First-principles data

amorphous indium gallium zinc oxide with an atomic ratio of In:Ga:Zn = 1:1:2, H atom (neighbours Zn at 1.61 Å (which has 3 O), Zn at 2.21 Å (4 O), In at 2.34 Å (6 O); nearest O at 2.34 and 2.52 Å) at an O vacancy with one H 4.3 Å away (charge 0; as H on metal; the missing O was bonded to 2 In and 2 Zn; the metals nearest to the vacant site are Zn at 1.9 Å, In at 2.1 Å, Zn at 2.2 Å, Zn at 2.6 Å and Zn at 3.2 Å) by LAK on r2SCAN geometries (remark: a learned potential made the glass; it may ionize in a larger cell; this form is never the stable one in HSE06) -> s-projected atomic spin population (PAW sphere) 0.007 electrons
amorphous indium gallium zinc oxide with an atomic ratio of In:Ga:Zn = 5:1:6, In atom (neighbours O at 2.11, 2.12, 2.13, 2.15 and 2.25 Å; nearest metal Zn at 2.99 Å; 2.02 Å from the defect) at an O vacancy with one H 2.4 Å away (charge 0; as H on metal; the missing O was bonded to 2 In and 2 Zn; the metals nearest to the vacant site are In at 1.8 Å, In at 2.0 Å, In at 2.5 Å, Zn at 2.5 Å and Zn at 2.8 Å) by LAK on r2SCAN geometries (remark: a learned potential made the glass; it may ionize in a larger cell; this form is never the stable one in HSE06) -> s-projected atomic spin population (PAW sphere) 0.026 electrons, p-orbital spin population in the atom's PAW sphere 0.033 electrons, d-projected spin population within the atomic PAW sphere 0.012 electrons
amorphous In-Ga-Zn oxide (In:Ga:Zn = 4:1:1), In atom (neighbours O at 2.04, 2.07, 2.13 and 2.15 Å; nearest metal Zn at 3.14 Å; 2.51 Å from the defect) at an O vacancy with one H 4.2 Å away (charge 0; as H on metal; the missing O was bonded to 1 In and 2 Ga; the metals nearest to the vacant site are In at 1.9 Å, Zn at 2.0 Å, In at 2.4 Å, In at 2.5 Å and Ga at 3.4 Å) by HSE06 on r2SCAN geometries (remark: a learned potential made the glass; the structure isn't a minimum in HSE06; this form is never the stable one in HSE06) -> s-projected atomic spin population (PAW sphere) -0.001 electrons, p-orbital spin population in the atom's PAW sphere 0.000 electrons, d-projected spin population within the atomic PAW sphere 0.004 electrons
amorphous indium gallium zinc oxide with an atomic ratio of In:Ga:Zn = 1:3:6, Zn atom (neighbours O at 1.90 and 1.91 Å; H at 1.63 Å; nearest metal Ga at 2.69 Å; 1.55 Å from the defect) at an O vacancy holding one H (charge 0; as H on metal; the missing O was bonded to 1 Ga and 3 Zn; nearest metals Zn at 1.6 Å, Ga at 1.8 Å, Zn at 2.2 Å, Zn at 2.7 Å and Zn at 3.5 Å) by HSE06 on r2SCAN geometries (remark: a learned potential made the glass; this form is never the stable one in HSE06) -> s-projected atomic spin population (PAW sphere) 0.025 electrons, p-orbital spin population in the atom's PAW sphere 0.059 electrons, d-projected spin population within the atomic PAW sphere 0.016 electrons
amorphous indium gallium zinc oxide with an atomic ratio of In:Ga:Zn = 2:3:1, O atom (neighbours Ga at 1.87 Å (which has 4 O), In at 2.09 Å (4 O), In at 2.14 Å (5 O); 2.57 Å from the defect) at an O vacancy with one H 3.3 Å away (charge 0; as H on metal; the missing O was bonded to 2 In, 1 Ga and 1 Zn; the metals nearest to the vacant site are In at 1.9 Å, In at 2.0 Å, In at 2.6 Å, In at 2.8 Å and Ga at 3.4 Å) by HSE06 on r2SCAN geometries (remark: a learned potential made the glass; this form is never the stable one in HSE06) -> s-projected atomic spin population (PAW sphere) 0.008 electrons, p-orbital spin population in the atom's PAW sphere 0.070 electrons
InGaZnO4 (amorphous, low density, 5.24 g/cm³), Zn atom (neighbours O at 1.87 and 1.91 Å; nearest metal In at 2.91 Å; 1.84 Å from the defect) at an O vacancy with one H 3.8 Å away (charge 0; as H on metal; the missing O was bonded to 1 In and 2 Zn; the metals nearest to the vacant site are Zn at 1.8 Å, In at 1.9 Å, Zn at 2.1 Å, Zn at 2.5 Å and Zn at 3.2 Å) by LAK on r2SCAN geometries (remark: a learned potential made the glass; this form is never the stable one in HSE06) -> s-projected atomic spin population (PAW sphere) 0.046 electrons, p-orbital spin population in the atom's PAW sphere 0.049 electrons, d-projected spin population within the atomic PAW sphere 0.008 electrons
amorphous indium-gallium oxide (1:2 In:Ga), In atom (neighbours O at 2.07, 2.07, 2.11, 2.12 and 2.42 Å; nearest metal Ga at 3.16 Å; 4.35 Å from the defect) at an O vacancy with one H 2.4 Å away (charge 0; as H on metal; the missing O was bonded to 2 In and 1 Ga; the metals nearest to the vacant site are Ga at 1.7 Å, In at 2.0 Å, In at 2.6 Å, In at 3.1 Å and Ga at 3.5 Å) by LAK on r2SCAN geometries (remark: a learned potential made the glass; this form is never the stable one in HSE06) -> s-projected atomic spin population (PAW sphere) 0.002 electrons, p-orbital spin population in the atom's PAW sphere 0.001 electrons, d-projected spin population within the atomic PAW sphere 0.000 electrons
amorphous In-Ga-Zn oxide (In:Ga:Zn = 2:1:3), H atom (neighbours Zn at 1.62 Å (which has 3 O), In at 1.84 Å (4 O); nearest O at 2.44 and 2.70 Å) at an O vacancy with one H 2.9 Å away (charge 0; as H on metal; the missing O was bonded to 3 In; the metals nearest to the vacant site are In at 2.1 Å, In at 2.5 Å, In at 2.6 Å, Ga at 2.7 Å and Ga at 3.1 Å) by LAK on r2SCAN geometries (remark: a learned potential made the glass; the structure isn't a minimum in HSE06; it may ionize in a larger cell; this form is never the stable one in HSE06) -> s-projected atomic spin population (PAW sphere) 0.008 electrons
amorphous gallium-zinc oxide (5:1 Ga:Zn), Ga atom (neighbours O at 1.88, 1.92, 2.00, 2.01 and 2.03 Å; nearest metal Ga at 2.85 Å; 4.36 Å from the defect) at an O vacancy with two H 2.3 and 2.4 Å away (charge +1; as H2; the missing O was bonded to 3 Ga; the metals nearest to the vacant site are Ga at 1.7 Å, Ga at 2.6 Å, Ga at 2.8 Å, Ga at 2.9 Å and Ga at 3.4 Å) by HSE06 on r2SCAN geometries (remark: a learned potential made the glass; this form is never the stable one in HSE06) -> s-projected atomic spin population (PAW sphere) 0.004 electrons, p-orbital spin population in the atom's PAW sphere 0.003 electrons, d-projected spin population within the atomic PAW sphere 0.001 electrons
amorphous indium gallium zinc oxide with an atomic ratio of In:Ga:Zn = 3:2:1, Zn atom (neighbours O at 1.94, 1.96 and 2.04 Å; nearest metal Ga at 2.55 Å; 1.87 Å from the defect) at an O vacancy holding one H (charge 0; as H on metal; the missing O was bonded to 1 In, 1 Ga and 2 Zn; nearest metals Zn at 1.9 Å, Ga at 1.9 Å, Zn at 2.4 Å, In at 2.4 Å and Ga at 2.6 Å) by HSE06 on r2SCAN geometries (remark: a learned potential made the glass; this form is never the stable one in HSE06) -> s-projected atomic spin population (PAW sphere) 0.046 electrons, p-orbital spin population in the atom's PAW sphere 0.057 electrons, d-projected spin population within the atomic PAW sphere 0.022 electrons
amorphous indium-gallium oxide (3:1 In:Ga), H atom (neighbours Ga at 1.54 Å (which has 3 O); nearest O at 2.27 and 2.75 Å) at an O vacancy holding one H (charge 0; as H on metal; the missing O was bonded to 2 In and 1 Ga; nearest metals In at 2.0 Å, Ga at 2.2 Å, Ga at 2.9 Å, In at 3.3 Å and In at 3.6 Å) by r2SCAN meta-GGA (remark: a learned potential made the glass; it may ionize in a larger cell; this form is never the stable one in HSE06) -> s-projected atomic spin population (PAW sphere) 0.009 electrons
amorphous indium gallium zinc oxide with an atomic ratio of In:Ga:Zn = 1:2:1, In atom (neighbours O at 2.11, 2.19, 2.19, 2.26, 2.29 and 2.35 Å; nearest metal Ga at 3.12 Å; 4.2 Å from the defect) at an O vacancy with one H 3.7 Å away (charge 0; as H on metal; the missing O was bonded to 1 In and 2 Ga; the metals nearest to the vacant site are In at 1.7 Å, Ga at 1.8 Å, In at 2.7 Å, Ga at 2.8 Å and Ga at 3.2 Å) by LAK on r2SCAN geometries (remark: a learned potential made the glass; it may ionize in a larger cell; this form is never the stable one in HSE06) -> s-projected atomic spin population (PAW sphere) 0.005 electrons, p-orbital spin population in the atom's PAW sphere 0.002 electrons, d-projected spin population within the atomic PAW sphere 0.000 electrons